{"compound": "bcc Ta(110)/B2 PrMg(110) junction", "method": "r²SCAN+rVV10", "work of separation (WoS) [J m⁻²]": 2.71, "smallest cross-interface atomic separation [Å]": 2.90, "contact potential difference Φ(film) − Φ(substrate) [eV]": 1.42}
{"compound": "Na(110) on TaN(001) (rock salt structure)", "method": "r²SCAN+rVV10", "interfacial cleavage energy [J m⁻²]": 0.870, "work of adhesion (capped at twice the metal surface energy) [J m⁻²]": 0.526, "wetting angle θ [deg]": 0, "interlayer distance at the interface [Å]": 2.36}
{"compound": "L21 Co2FeAl(110)/cubic La2Hf2O7(110) junction", "method": "r²SCAN+rVV10", "remark": "this method failed a lab check: work of separation", "work of separation (WoS) [J m⁻²]": 0.901}
{"compound": "hexagonal Ti(0001)/cubic YB6(111) junction", "method": "r²SCAN+rVV10", "work of separation (WoS) [J m⁻²]": 4.44, "smallest cross-interface atomic separation [Å]": 2.39, "contact potential difference Φ(film) − Φ(substrate) [eV]": 0.517}
{"compound": "orthorhombic Ba3P4(010)/rhombohedral NaErS2(0001) junction", "method": "r²SCAN+rVV10", "work of separation (WoS) [J m⁻²]": 0.705, "smallest cross-interface atomic separation [Å]": 2.73, "dipole-induced potential shift at the interface [eV]": 0.982}
{"compound": "rhombohedral RhF3(01-12)/hexagonal ZnO(10-10) junction", "method": "r²SCAN+rVV10", "work of separation (WoS) [J m⁻²]": 1.38, "smallest cross-interface atomic separation [Å]": 1.92, "dipole-induced potential shift at the interface [eV]": 2.11}
{"compound": "orthorhombic PtSi(100)/orthorhombic Te2SO7(110) junction", "method": "r²SCAN+rVV10", "remark": "this method failed a lab check: work of separation", "work of separation (WoS) [J m⁻²]": 1.49}
{"compound": "cubic ZrN(100)/cubic C(100) junction", "method": "r²SCAN+rVV10", "remark": "this method failed a lab check: work of separation", "work of separation (WoS) [J m⁻²]": 3.17}